{"compound": "Zn2Ni5La5", "space_group": "C2/m, no. 12", "method": "r²SCAN", "bare plasma frequency ω_pl [eV]": 2.46, "root-mean-square Fermi velocity [×10⁵ m/s]": 3.03, "ρλ [×10⁻¹⁶ Ω m²]": 27.0, "min. plasma freq. [eV]": 1.93, "max. plasma freq. [eV]": 2.97, "ρ_0λ along the best axis [×10⁻¹⁶ Ω m²]": 20.4}
{"compound": "Ti3O13P3", "space_group": "P21/m, no. 11", "method": "r2SCAN+U", "valence-band separation E_v1 − E_v2 within the VBM spin channel [eV]": 2.14}
{"compound": "BiCoSb", "space_group": "Pmn21, no. 31", "method": "r²SCAN", "computed band gap E_g [eV]": 0.00}
{"compound": "NiErBC", "space_group": "P4/nmm, no. 129", "method": "r²SCAN", "single-crystal elastic constant C11 [GPa]": 310, "single-crystal elastic constant C12 [GPa]": 111, "single-crystal elastic constant C13 [GPa]": 112, "single-crystal elastic constant C33 [GPa]": 301, "single-crystal elastic constant C44 [GPa]": 82.2, "single-crystal elastic constant C66 [GPa]": 148}
{"compound": "tantalum diantimonide", "space_group": "I4/mcm, no. 140", "method": "r²SCAN", "bare intraband plasma frequency ħω_p [eV]": 4.28, "smallest principal value of unscreened ħω_p [eV]": 3.92, "lowest bulk plasmon energy [eV]": 18.49, "total solar absorptance of an opaque surface [%]": 46, "luminous transmittance T_lum for a 10 nm thin film [%]": 18, "hyperbolic window width [eV]": 0.00}
{"compound": "Ti2MnSi2", "space_group": "Immm", "method": "r²SCAN", "average interband contribution to Im(ε) in the 800–2500 nm range": 42}
{"compound": "PbC12N4H10Br2", "space_group": "P-1", "method": "r2SCAN+rVV10", "average Bader volume of Pb [Å^3]": 24.4, "average Bader volume of C [Å^3]": 10.5, "average Bader volume of N [Å^3]": 15.6, "average Bader volume of H [Å^3]": 6.7, "average Bader volume of Br [Å^3]": 40.1}
{"compound": "Y5Ge3C", "space_group": "P63/mcm", "method": "r²SCAN", "V/N [Å3/atom]": 22.6}
{"compound": "MnFeZn2", "space_group": "Cmmm", "method": "r²SCAN", "reflectivity at 450 nm [%]": 48, "reflectivity at 550 nm [%]": 54, "reflectivity at 633 nm [%]": 57, "reflectivity at 650 nm [%]": 57}
{"compound": "Tl2SiS3", "space_group": "P-1", "method": "r2SCAN+rVV10", "single-crystal elastic constant C11 [GPa]": 33.5, "single-crystal elastic constant C12 [GPa]": 15.6, "single-crystal elastic constant C13 [GPa]": 12.6, "single-crystal elastic constant C22 [GPa]": 38.7, "single-crystal elastic constant C23 [GPa]": 14.7, "single-crystal elastic constant C33 [GPa]": 50.9}
{"compound": "In2Cu9Y", "space_group": "R-3m, no. 166", "method": "r²SCAN", "G-modulus [GPa]": 45.3, "Young's modulus [GPa]": 121, "ν": 0.33, "crystallographic density D_x [g/cm^3]": 8.52, "incompressibility K [GPa]": 122, "elastic anisotropy index Aᵁ": 0.13}
{"compound": "AgCuSc2", "space_group": "P4/mmm, no. 123", "method": "r²SCAN", "remark": "metallic, and in good metals electrons carry most of the heat", "ratio of bulk to shear moduli (K/G)": 2.40, "longitudinal sound velocity [km/s]": 4.95, "shear-wave speed c_s [km/s]": 2.56, "average elastic wave velocity v_m [km/s]": 2.87, "Debye temperature T_D [K]": 323, "amorphous limit of the lattice thermal conductivity [W/m·K]": 0.80}
{"compound": "IrHfGe", "space_group": "Pnma, no. 62", "method": "r²SCAN", "E_f [eV per atom]": -0.90}
{"compound": "Hf2YB6", "space_group": "P6/mmm, no. 191", "method": "r²SCAN", "reflectivity at 450 nm [%]": 47, "reflectivity at 550 nm [%]": 44, "reflectivity at 633 nm [%]": 42, "reflectivity at 650 nm [%]": 41}
{"compound": "AuRbF6", "space_group": "R-3, no. 148", "method": "r2SCAN+SOC", "r2SCAN E_g w/ SOC [eV]": 2.82}
{"compound": "Ga3CuPd4Ca2", "space_group": "P-4m2, no. 115", "method": "r²SCAN", "remark": "metallic, and in good metals electrons carry most of the heat", "ratio of bulk to shear moduli (K/G)": 4.01, "longitudinal sound velocity [km/s]": 4.30, "shear-wave speed c_s [km/s]": 1.86, "average elastic wave velocity v_m [km/s]": 2.10, "Debye temperature T_D [K]": 238, "amorphous limit of the lattice thermal conductivity [W/m·K]": 0.64}
{"compound": "Co3MnHf4", "space_group": "Pmmm, no. 47", "method": "r²SCAN", "D(E_F) [per eV per atom]": 0.36}
{"compound": "CaPd4P2", "space_group": "Cmmm", "method": "r²SCAN", "ε_2 at 0.5 eV excluding the intraband (Drude) term": 69, "ε_2 at 0.75 eV excluding the intraband (Drude) term": 66, "ε_2 at 1 eV excluding the intraband (Drude) term": 41, "ε_2 at 1.25 eV excluding the intraband (Drude) term": 29, "ε_2 at 1.5 eV excluding the intraband (Drude) term": 21, "ε_2 at 2 eV excluding the intraband (Drude) term": 15}
{"compound": "C18H16O5S", "space_group": "P-1", "method": "r2SCAN+rVV10 shifted to the HSE06 gap", "E_onset (direct absorption, α = 1/μm) [eV]": 3.40, "computed E_onset − E_g [eV]": 0.12, "E_onset (direct absorption, α = 10/μm) [eV]": 3.53, "absorption coefficient at 589 nm from direct transitions [per μm]": 0.00, "photovoltaic efficiency limit of a 0.5 μm film from direct optical transitions [%]": 1.2}
{"compound": "AlGa7As8", "space_group": "F-43m, no. 216", "method": "r²SCAN", "average electron effective mass [m_0]": 0.07}
{"compound": "Ti5Ge4", "space_group": "P41212, no. 92", "method": "r²SCAN", "average Bader volume of Ti [Å^3]": 11.2, "average Bader volume of Ge [Å^3]": 22.0}
{"compound": "CsZrPS5", "space_group": "P-1", "method": "r2SCAN+rVV10", "principal component of the electric field gradient at the cesium site [×10²¹ V/m²]": -2.61, "asymmetry parameter of the electric field gradient at Cs": 0.24, "size of the Cs NMR quadrupolar coupling C_Q [MHz]": 0.217, "frequency of the uppermost Cs NQR line [MHz]": 0.046, "principal component of the electric field gradient at the zirconium site [×10²¹ V/m²]": 3.67, "asymmetry parameter of the electric field gradient at Zr": 0.62}
{"compound": "niobium(IV) fluoride", "space_group": "I4/mmm, no. 139", "method": "r2SCAN+rVV10", "average electron effective mass [m_0]": 2.50}
{"compound": "TbGa6", "space_group": "P4/nbm", "method": "r²SCAN", "smallest gallium–gallium separation d_min [Å]": 2.42, "minimum Tb–Ga interatomic distance [Å]": 3.06}
{"compound": "Co2La5Te2", "space_group": "Cmcm, no. 63", "method": "r2SCAN+rVV10", "principal component of the electric field gradient at the tellurium site [×10²¹ V/m²]": 3.50, "asymmetry parameter of the electric field gradient at Te": 0.64}
{"compound": "Ga2CuZr2", "space_group": "P4/mbm, no. 127", "method": "r²SCAN", "CIE 1976 lightness": 77, "a* (CIELAB colour)": 1, "b*": 1, "C*_ab": 1}
{"compound": "PdAs4", "space_group": "P21/c, no. 14", "method": "r²SCAN", "remark": "metallic, and in good metals electrons carry most of the heat", "ratio of bulk to shear moduli (K/G)": 2.40, "longitudinal sound velocity [km/s]": 4.32, "shear-wave speed c_s [km/s]": 2.24, "average elastic wave velocity v_m [km/s]": 2.51, "Debye temperature T_D [K]": 273, "amorphous limit of the lattice thermal conductivity [W/m·K]": 0.66}
{"compound": "Ga7Ag2Ca3", "space_group": "R-3m, no. 166", "method": "r²SCAN", "ε_2 at 3 eV excluding the intraband (Drude) term": 12, "ε_2 at 5 eV excluding the intraband (Drude) term": 5.4}
{"compound": "TiY3Na4S8", "space_group": "R-3m, no. 166", "method": "r²SCAN", "V/N [Å3/atom]": 21.7}
{"compound": "In8FeY2", "space_group": "P4/mmm, no. 123", "method": "r²SCAN", "E_f [eV per atom]": -0.36}
{"compound": "CaLaAl2Si2", "space_group": "P-3m1", "method": "r²SCAN", "G-modulus [GPa]": 49.9, "Young's modulus [GPa]": 120, "ν": 0.20, "crystallographic density D_x [g/cm^3]": 3.51, "incompressibility K [GPa]": 62.5, "elastic anisotropy index Aᵁ": 0.41}
{"compound": "RhNiFeV", "space_group": "Pmmm, no. 47", "method": "r²SCAN", "average Bader volume of V [Å^3]": 9.5, "average Bader volume of Fe [Å^3]": 11.3, "average Bader volume of Ni [Å^3]": 12.2, "average Bader volume of Rh [Å^3]": 16.4}